r²SCAN+rVV10, at 0 K, by one route run on Ba3Lu4O9 (space group R3) finished: P_sp = 1.9 μC/cm2
r²SCAN+rVV10 run on AgBiP2Se6 (space group R-3) finished: enthalpy of formation = -0.2 eV/atom
Boltzmann equation in r²SCAN+rVV10 run on SnGeS4 (space group P2/m) finished: proportion of κ_L due to wave-like phonon tunnelling at 300 K (Boltzmann equation, r2SCAN) = 2.56 %, κ_L,max/κ_L,min (r2SCAN+vdW, 300 K) = 5.05, κ_lat along the lowest-conductivity axis (T = 300 K, BTE, r²SCAN) = 1.89 W/(m·K), mean relative phonon linewidth at 300 K (dispersion-corrected r2SCAN) = 2.6 %, orientation-averaged phonon thermal conductivity at 300 K from r²SCAN Boltzmann transport calculations = 6.78 W/(m·K)
r2SCAN meta-GGA run on Sc3Ti5N8 (space group R-3m) finished: minimum plasma frequency over all directions = 5.10 eV, highest Drude plasma frequency along any direction = 5.25 eV, ω_p (E ∥ a) = 5.25 eV, plasma energy along the b direction = 5.25 eV, Drude plasma frequency for E ∥ c = 5.10 eV, rms electron velocity at the Fermi level = 5.40 10⁵ m/s
r²SCAN, with HSE06's ε∞ run on ScCrTeO6 (space group P-31c) finished: static dielectric constant ε_0 = 14
r2SCAN meta-GGA run on Sc3ReO (10-2) (space group C2/m) finished: WF = 3.1 eV
r²SCAN+rVV10 run on LaRhGa4 (space group Pmma) finished: calculated density = 7.72 g/cm3, ΔE vs. competing phases = 65 meV/atom, atomisation energy per atom = 4.38 eV/atom, electronic DOS g(E_F) = 0.26 per eV per atom
anisotropic Eliashberg theory in r²SCAN run on Sc3MgC4 (space group Immm), spin-orbit: if heavy finished: anisotropic Eliashberg T_c (r2SCAN, with any spin-orbit correction) = 0.1 K
r2SCAN meta-GGA run on TaRhGa (space group Pnma) finished: atomic volume = 16 Å³/atom
r2SCAN meta-GGA run on Ba2P2Se6 (space group P21/c), (100) surface finished: surface energy = 0.2 J/m²
r2SCAN meta-GGA run on Zr5AlSn2 (space group I4/mcm), (101) surface finished: WF = 3.7 eV
r²SCANh run on RaSr3Ti4O12 (space group I4mm) finished: enthalpy of formation = -3.4 eV/atom
r²SCAN+U run on Bi2ZnFe2O8(OH)2 (space group P21/c) finished: calculated smallest direct band-gap energy E_g,dir = 0.82 eV
r2SCAN meta-GGA run on MnBe2 (space group P63/mmc) finished: atomic volume = 9 Å³/atom
r²SCAN+U run on paramelaconite (Cu4O3) (remark: without scattering by spins) finished: a-axis lattice thermal conductivity κ_lat at 300 K (r2SCAN+U, phonon BTE) = 16.98 W/(m·K), b-axis κ_L at 300 K from the phonon BTE with r2SCAN+U = 16.98 W/(m·K), r²SCAN+U Boltzmann transport lattice thermal conductivity κ_lat along [001] at 300 K = 12.51 W/(m·K), lattice thermal conductivity along the most conductive direction at 300 K (BTE, r2SCAN+U) = 16.98 W/(m·K), average lattice thermal conductivity of the isotopically pure crystal at 300 K (BTE, r2SCAN+U) = 15.98 W/(m·K)
r2SCAN meta-GGA run on Tb3GaTe2 (space group C2/m) finished: shear modulus G = 36 GPa, Young's modulus (Y) = 89 GPa
AMSET, without screening, in r²SCAN with spin-orbit coupling run on Ga4GeSb2Te (space group I-42m), temperature: 600, carriers: electrons, doping: 19 finished: n-type Seebeck coefficient S (10¹⁹ cm⁻³, 600 K, AMSET) = -202 μV/K
an optimally tuned hybrid (PBE-based, with a spin-orbit correction) run on monoclinic ZrO2 finished: min. direct gap minus E_g (optimally tuned hybrid DFT) = 0.05 eV
DD-r²SCANH with spin-orbit coupling run on Ag2HgGeS4 (space group Pc) finished: smallest vertical gap relative to the band gap E_g, both from DD-r2SCANH = 0.00 eV
r2SCAN meta-GGA run on YScMg6 (space group P4/mmm) finished: enthalpy of formation = -0.1 eV/atom
r²SCANh, of the electrons alone, at long wavelengths run on 1:2 ordered perovskite Ba3MgTa2O9 finished: refractive index anisotropy (Δn) = 0.022, RI = 2.023
Boltzmann equation in r²SCAN+U run on CrVO3 (space group R3c) finished: coherence fraction κ_C/κ_L at 300 K (r2SCAN+U, BTE) = 1.00 %, mean relative phonon linewidth at 300 K (BTE, r2SCAN+U) = 0.74 %
a thermal average over PBEsol's bands (fitted to HSE06's, with spin-orbit coupling) run on RbSnP (space group P63mc) finished: conductivity effective mass of holes from the HSE06 band structure = 0.422 m0
r2SCAN meta-GGA run on Ti3Cu4Ga4 (space group Immm) finished: enthalpy of formation = -0.3 eV/atom
HSE06 hybrid DFT run on LiAlTe2 (space group I-42d) finished: calculated E_gap = 3.1 eV
r²SCAN+U run on CuCr2O4 (space group I41/amd) (remark: without scattering by spins) finished: a-axis lattice thermal conductivity κ_lat at 300 K (r2SCAN+U, phonon BTE) = 6.95 W/(m·K), b-axis κ_L at 300 K from the phonon BTE with r2SCAN+U = 6.95 W/(m·K), r²SCAN+U Boltzmann transport lattice thermal conductivity κ_lat along [001] at 300 K = 6.02 W/(m·K), lattice thermal conductivity along the most conductive direction at 300 K (BTE, r2SCAN+U) = 6.95 W/(m·K), average lattice thermal conductivity of the isotopically pure crystal at 300 K (BTE, r2SCAN+U) = 6.67 W/(m·K)
Boltzmann equation in r²SCAN run on La2ThSe5 (space group Pnma) finished: proportion of κ_L due to wave-like phonon tunnelling at 300 K (Boltzmann equation, r2SCAN) = 14.20 %, ratio of maximum to minimum directional lattice thermal conductivity at 300 K from the Boltzmann transport equation with the r2SCAN functional = 1.24, κ_lat along the lowest-conductivity axis (T = 300 K, BTE, r²SCAN) = 1.40 W/(m·K), mean phonon Γ/ω at 300 K (r2SCAN BTE) = 1.58 %, isotropic average of the lattice thermal conductivity at 300 K at the r2SCAN level = 1.58 W/(m·K)
r²SCAN with spin-orbit coupling, by independent particles and with the shift to HSE06's gap, where absorption reaches 1 per μm run on ZnAlSbTe (space group R3m), gap: HSE06, wavelength: 589, thickness: 500 (remark: 0.44 eV above the gap) finished: E(α = 1 μm⁻¹) with SOC = 2.28 eV
r2SCAN meta-GGA run on HfCuGe2 (space group P4/nmm) finished: atomic volume = 16 Å³/atom
perturbation theory (r²SCAN) run on CuCd2GaTe4 (space group I-42m) finished: optical dielectric constant (AMSET input) = 9.5
r2SCAN meta-GGA run on monoclinic Y2MoO6 finished: max. principal κ_L (300 K, BTE, r2SCAN) = 3.71 W/(m·K)
r2SCAN meta-GGA run on SrPd3O6 (space group Cmmm) finished: Λ_50 at 300 K (phonon BTE, r2SCAN) = 155.5 nm, 4-phonon to total scattering rate ratio for heat-carrying modes (phonon BTE, r2SCAN, 300 K) = 5.8 %